First-principles data

Q: What does r²SCAN+rVV10 give for Au₄La₂O₂Ti (No. 11)?
A: The net spin moment is 0.0 μB/atom.

Task: estimate the r2SCAN meta-GGA result for HfFeCu2 (P1) (remark: the magnetic order is undecided).
Answer: net spin moment 0.5 μB/atom